DFT results

At the transition-state theory on HSE06-D3(BJ)//r2SCAN+rVV10 level, the reaction N-H* + Ru(tmm)(CO)3 → N-Ru(CO)3(tmm·H)* (Ru(tmm)(CO)3 = tricarbonyl(trimethylenemethane)ruthenium) at a full inhibitor layer of benzotriazole (bound by benzotriazole + NH2* → C6H4N3* + NH3; 3.4 per nm²), less one molecule per cell, on non-crystalline Si₃N₄ with 4.3 surface NH₂ and 4.3 surface NH per square nanometer (1.16 nm² cell, gas at 10 Pa) (remark: not checked against measurements; from a constrained structure, not a true saddle; its edge-sharing tetrahedra may be unusually reactive; one patch of a glass that a learned potential made; the slab has a lower form; the true top may be higher; with estimated vibrations) shows a log10 of the surface reaction rate constant relative to the adsorbed state, k in s⁻¹, T = 250 °C of -1.0.

At the CCSD(T)//ωB97X-D3(BJ) level, the gas-phase insertion pathway from MoO₂I₂ + SiCl₂ to MoO₂(SiCl₂I)I (remark: the same calculation in ωB97M-V missed its lab check on transition metals' reaction enthalpies; a species has a lower, rearranged form) shows a molar reaction enthalpy ΔrH at T = 298 K of -99.7 kJ/mol.

According to transition-state theory on rev-vdW-DF2//r2SCAN+rVV10, the reaction Cl* + H* → HCl(g) (recombinative desorption) at an atom of a step's edge and a top atom bonded to it (Si-Cl and C-H) on otherwise H-covered 4H-SiC(000-1) with bilayer steps (2.62 nm² cell) (remark: r2SCAN+rVV10 missed its lab check on barriers; the products lie above the transition state; the saddle may be that of another motion) has a log10 of the rate constant in s⁻¹ at 1100 °C of 2.7, a log10 of the rate constant in s⁻¹ at 1350 °C of 4.6 and a log10 of the rate constant in s⁻¹ at 1600 °C of 6.1.

At the r2SCAN-D4//ωB97X-D3(BJ) level, the gas-phase dissociative ionization e⁻ + NbOCl → NbO⁺ + Cl + 2 e⁻ (remark: not checked against measurements) shows a minimum energy thermochemically required for the reaction at 0 K of 12.00 eV.

According to rev-vdW-DF2, CH3CH adsorbed on Si-terminated HfSi(210) (axes b < c < a) has a sum of net atomic Bader charges over the adsorbate of -1.18 e, a ΔΦ (after minus before adsorption) at one adsorbate per 1.07 nm² of -0.41 eV and an ω_max of the adsorbate (harmonic) of 3004 cm^-1.

According to r2SCAN+rVV10, the reaction O-H* + Hf(NMe2)4 → O-Hf(NMe2)3* + HNMe2 (Hf(NMe2)4 = tetrakis(dimethylamido)hafnium) at a full inhibitor layer of ethanol (bound by EtOH + OH* → C2H5O* + H2O; 4.5 per nm²), less one molecule per cell, on hydroxylated monoclinic ZrO2(-111), with 4.5 bridging OH per nm² (1.33 nm² cell) has a QTAIM charge of the reacting O atom at the transition state of -1.31 e, a QTAIM charge of the reacting H atom at the transition state of 0.58 e, a QTAIM charge of the reacting Hf atom at the transition state of 2.50 e and a QTAIM charge of the reacting N atom at the transition state of -1.24 e.

According to PBEsol ΔSCF on r2SCAN+rVV10 geometries, an F atom (bonded to C; one of 2 alike) of intact adsorbed CHF3 on (1̄11)-oriented monoclinic HfO₂ after surface hydroxylation (2.3 × 10¹⁴ terminal and 2.3 × 10¹⁴ bridging OH groups/cm²) (coverage 0.76 per nm²) (remark: its lab check passed, but had no case like this) has a F 1s core ionization energy (relative to the vacuum level of the surface with no adsorbate, calibrated using one experimental peak) of 693.65 eV.

According to transition-state theory on r2SCAN+rVV10, the reaction Al-O + NH3 → Al-NH2 + H-O of one molecule with one Al-O bond in amorphous phase of HfAl₂O₅ (at one 1.79 Å bond picked as typical, with the attacked Al bonded to 4 O, and the leaving O to 1 Al and 2 Hf at angles of 120° and 128° to the bond) (remark: not checked against measurements; a learned potential made the glass; other bonds change too; includes the molecule's move from another atom, where it may react more easily; rough, as the saddle's unstable mode wasn't resolved; the attacked bond doesn't fully break; a higher saddle may lie on the way; no tunnelling or back reaction) has a common logarithm of the preexponential factor A in s⁻¹ (T = 25 °C, zero-point contribution included) of 14.6, a common logarithm of the preexponential factor A in s⁻¹ (T = 400 °C, zero-point contribution included) of 13.9 and a common logarithm of the preexponential factor A in s⁻¹ (T = 900 °C, zero-point contribution included) of 13.8.

According to ωB97M-V//ωB97X-D3(BJ), the gas-phase dissociative ionization e⁻ + SnMe2F → SnMeF + CH3⁺ + 2 e⁻ (remark: not checked against measurements) has a minimum energy thermochemically required for the reaction at 0 K of 11.05 eV.

According to r2SCAN+rVV10, a short-circuited RuO₂(100)/HfO₂(001)/RuO₂(100) capacitor with a polar Pca2_1 film and O-terminated electrodes (8 cation planes thick, rutile RuO2 strained to fit the film, abrupt single-domain model, polarization counted from cubic fluorite, planes counted from the interface that the polarization points away from) (remark: not checked against measurements; an electrode reconstructed) has a polar cation–anion offset (out of plane, cation plane no. 2) of 0.14 Å, a polar cation–anion offset (out of plane, cation plane no. 3) of 0.21 Å, a polar cation–anion offset (out of plane, cation plane no. 4) of 0.21 Å, a polar cation–anion offset (out of plane, cation plane no. 5) of 0.21 Å, a polar cation–anion offset (out of plane, cation plane no. 6) of 0.21 Å and a polar cation–anion offset (out of plane, cation plane no. 7) of 0.20 Å.

According to optB86b-vdW on r2SCAN geometries, vacancy-mediated migration of copper in tungsten (Im3̄m) (on W's site, paired with a vacancy of W) (remark: not checked against measurements) has a migration energy for three-dimensional diffusion of 1.77 eV, a peak energy of the highest impurity–vacancy exchange step, measured from the most strongly bound impurity–vacancy pair of 0.42 eV and a solute–vacancy binding enthalpy at 0 K (positive when the pair is bound) of 0.20 eV.

According to B3LYP-D4/C-PCM, the intermediate in the aqueous oxidation of the Si-H bond of SiH(SiH3)2-H (a cluster model of silicon) by HO2⁻ (1 further explicit water, etchant at 1 mol/L, multistep oxidation; at this point: adduct) has a distance between the central Si and the leaving H of 1.500 Å, a Si–O distance to the incoming group of 1.920 Å and an angle between the newly bound group and the leaving group at the reaction center of 88 degrees.

At the r2SCAN with spin–orbit coupling + Boltzmann transport with a constant mean free path level, Lu2Ir3Si5 (Ibam) (r2SCAN structure, axes c < a < b) (remark: not checked against measurements) shows a three-axis-averaged transverse orbital Δρ/ρ(0) at Bℓ = 100 T nm (ℓ the mean free path) of 3.3 %, a three-axis-averaged transverse orbital Δρ/ρ(0) at Bℓ = 1000 T nm (ℓ the mean free path) of 80 %, a three-axis-averaged longitudinal orbital magnetoresistance at Bλ = 100 T·nm of 1.5 % and a three-axis-averaged longitudinal orbital magnetoresistance at Bλ = 1000 T·nm of 25 %.

According to B2GP-PLYP-D3(BJ)//ωB97X-D3(BJ), gaseous GaMe2(NiPr2) (name: (diisopropylamido)dimethylgallium) (remark: not checked against measurements; the ion is at best metastable) has an adiabatic electron affinity (AEA) of -0.27 eV and a vertical photodetachment energy of the anion of 0.53 eV.

According to LAK on r2SCAN geometries, a Ga atom (bonded to 3 O and 1 H; to 4 O without the defect; 1.66 Å from the defect) at an O vacancy holding one H (charge +1; as H on metal; the missing O was bonded to 1 In and 2 Ga; nearest metals Ga at 1.7 Å, Ga at 1.9 Å, In at 2.2 Å, Ga at 3.4 Å and In at 3.4 Å) in amorphous 1:4:1 indium-gallium-zinc oxide (remark: such values missed their lab check; a learned potential made the glass) has a C_Q (e²qQ/h) of ⁷¹Ga of -26.7 MHz.

At the CCSD(T)//ωB97X-D3(BJ) level, the metathesis reaction MoO₂Cl₂ + Zn(C₂H₅)₂ → MoO₂(C₂H₅)Cl + Zn(C₂H₅)Cl in the gas phase (remark: not checked against measurements) shows a molar reaction enthalpy ΔrH at T = 298 K of -49.8 kJ/mol.

According to a collision-limit estimate on r2SCAN-D4//PBE0-D3(BJ), the gas-phase reaction CuCp(SMe2) → CuCp + Me2S (remark: not checked against measurements) has a log10 k∞ (s⁻¹), upper bound, 200 °C of -3.9, a log10 k∞ (s⁻¹), upper bound, 300 °C of -0.2 and a log10 k∞ (s⁻¹), upper bound, 400 °C of 2.4.

At the r2SCAN on HSE06 geometries level, a substitutional gold impurity at the silicon site (Au(Si)) in low quartz (silica) (charge +1, spin 1, about C1 symmetry, nucleus: Au with 4 O at 1.87 to 1.89 Å, part of the defect and with the most spin) (remark: transition-metal guests' couplings missed their lab check; the orbital term is left out, and may be large) shows an isotropic part of the ¹⁹⁷Au hyperfine tensor of -53.3 MHz and an axial hyperfine constant b of the ¹⁹⁷Au nucleus (where A∥ = a + 2b) of 3.27 MHz.

At the HSE06 on r2SCAN geometries level, an O atom (bonded to 2 In and 1 Ga; 4.00 Å from the defect) at an O vacancy holding one H (charge +1; as H on metal; the missing O was bonded to 3 In and 1 Ga; nearest metals Ga at 1.9 Å, In at 2.2 Å, In at 2.5 Å, In at 2.8 Å and In at 3.2 Å) in amorphous In-Ga oxide (In:Ga = 1:1) (remark: such values missed their lab check; a learned potential made the glass) shows a C_Q (e²qQ/h) of ¹⁷O of 5.71 MHz.

According to r2SCAN+rVV10, an inhibitor layer of methanesulfonic acid (bound by MeSO3H → CH3SO3* + ½ H2) on bare ruthenium(0001) (1.57 nm² cell, 0.6 molecules per nm²) has a ⟨d(O–Ru)⟩ for bonds to the surface of 2.20 Å, a mean Bader charge of the largest adsorbed fragment of a molecule of -0.65 e and a change in surface dipole moment per simulation cell from the uninhibited surface (positive when its positive end faces outward) of 0.68 e Å.

At the LAK + Boltzmann transport level, Al-terminated L12 Al3Sc(100) roughened by a half-monolayer strip of its own atoms between two straight steps (steps about 12.3 Å apart, 100 Å² surface cell) (remark: the same calculation in r2SCAN missed its lab check on pure metals) shows a 1 − p, with p the Fuchs specularity parameter (0 for specular reflection) of 0.535, a dρ/d(1/t) per surface in the thick-film limit, averaged over transport directions of 14.39 μΩ cm nm, a single-surface contribution to Δρ·d in a thick film with [010] current parallel to the steps of 8.28 μΩ cm nm and a (ρ − ρ_bulk)·t per surface of a thick film (current along [001], ⊥ steps) of 20.49 μΩ cm nm.

At the rev-vdW-DF2//r2SCAN+rVV10 level, the reaction SiH2Cl2(g) → SiHCl2* + H* (dissociative adsorption) at the two atoms of one dimer (bare Ge and bare Ge) on clean Si0.5Ge0.5(001)-2×1, strained to the lattice of Si (−2.0%) (2.36 nm² cell) (remark: not checked against measurements; one random arrangement of the alloy) shows an E_ads before reaction (negative = bound) of -0.35 eV and a reaction energy from separated reactants to product of -1.31 eV.

According to DFT-PBEsol, (0001) cleavage through a layer of substitutional Be on Co sites in cobalt (P6₃/mmc) (4.78 Be per nm² or 1 per 4 primitive cells of the plane, neutral cell, cut between atomic planes 1.98 Å apart) (remark: not checked against measurements) has a W_sep(with Be) − W_sep(pure) per Be atom for rigid cleavage of -0.17 eV, a theoretical cohesive strength for rigid-block separation of 35.5 GPa and a relative change in cohesive strength (peak traction) vs. the pure crystal of -2.1 %.

According to RPBE on rescaled rev-vdW-DF2 geometries, W in place of one Si atom 1.9 Å below the Si-terminated NbSi2(10-12) surface (remark: the same calculation in rev-vdW-DF2 missed its lab check on pure metals) has a ΔE_sub (W from W(s), Si to Si(s)) of 2.04 eV and an energy of segregation from the corresponding site 4.1 Å deep to this site (negative if favorable) of -0.31 eV.

At the PBE0-D3(BJ)//ωB97X-D3(BJ) level, the gas-phase dissociative electron attachment e⁻ + BH2I → BHI⁻ + H (remark: not checked against measurements) shows a minimum energy thermochemically required for the reaction at 0 K of 3.24 eV.

According to scalar-relativistic Hartree-Fock, an isolated pair of neutral S and W atoms (lowest electronic state found, spin-unrestricted) (remark: unlike r2SCAN's) has a twice the total spin projection (2S_z) at 1.3 Å of 2, a twice the total spin projection (2S_z) at 1.4 Å of 2, a twice the total spin projection (2S_z) at 1.5 Å of 2, a twice the total spin projection (2S_z) at 1.6 Å of 2 and a twice the total spin projection (2S_z) at 1.8 Å of 4.

At the DFT-r2SCAN level, an O atom (bonded to 2 Ga; to 1 In and 2 Ga without the defect; 1.55 Å from the defect) at interstitial H (charge -1; as a hydroxyl; nearest metals Ga at 2.3 Å, Zn at 2.5 Å, Ga at 2.7 Å, Ga at 2.8 Å and Zn at 3.0 Å) in a-InGaZnO₄ (low density, 4.75 g/cc) (remark: such values missed their lab check; a learned potential made the glass; it may ionize in a larger cell; metals trap two of the electrons, and in HSE06 such forms are almost never as stable as charge +1; includes a lasting rearrangement of the glass) shows a C_Q (e²qQ/h) of ¹⁷O of -5.09 MHz and a ηQ of 0.77.

At the DFT-PBEsol level, monoclinic HfO₂, space group P21/c, with Te substituted on 6.25% of the cation sublattice (stress-free, one quasi-random Hf30Te2O64 cell) (remark: not checked against measurements) shows a mean high-frequency relative permittivity of 5.10.

At the ωB97X-D3(BJ) level, H + InCl₃ → HCl + InCl₂ (abstraction, gas phase) shows a change in entropy from reactants to products at 298 K and 1 bar of 47.8 J/(mol K) and a zero-point energy difference (products minus reactants) of 13.9 kJ/mol.

According to DFT-r2SCAN, an In atom (bonded to 5 O and 1 H; to 5 O without the defect; 2.21 Å from the defect) at interstitial H (charge -1; as H on metal; nearest metals Ga at 1.6 Å, In at 2.2 Å, Zn at 2.5 Å, In at 3.4 Å and Ga at 3.5 Å) in amorphous 1:1:4 indium-gallium-zinc oxide (remark: such values missed their lab check, which had only other elements; a learned potential made the glass; usually not the lowest form at this charge; includes a lasting rearrangement of the glass) has a ¹¹⁵In quadrupolar coupling constant C_Q of -204 MHz and a ηQ of 0.84.

According to ωB97M-V//ωB97X-D3(BJ), the gas-phase reaction Si(CH3)3(N(CH3)2) + cyclo[OSiH2OSiH2OSiH2OSiH2] → Si(CH3)3(OSiH2OSiH2OSiH2OSiH2N(CH3)2) (second reactant: a molecular model of a siloxane ring of four Si; surface modeled: silica) (remark: not checked against measurements) has a Δ‡H at 298 K (singlet PES, referenced to separated reactants) of 90.6 kJ/mol.

According to LAK on r2SCAN geometries, an O atom (neighbours Zn at 1.98 Å (which has 4 O), Zn at 2.00 Å (4 O), In at 2.14 Å (4 O), In at 2.23 Å (6 O); 3.18 Å from the defect) at an O vacancy (charge +1; the missing O was bonded to 2 In and 2 Zn; nearest metals In at 1.7 Å, In at 2.1 Å, Zn at 2.4 Å, Zn at 2.7 Å and Zn at 2.9 Å) in amorphous 5:1:6 indium-gallium-zinc oxide (remark: a learned potential made the glass; it may ionize in a larger cell; this form is never the stable one in HSE06) has a s-channel spin population in the atom's projector augmented-wave sphere of 0.006 electrons and a p-orbital spin population in the atom's PAW sphere of 0.064 electrons.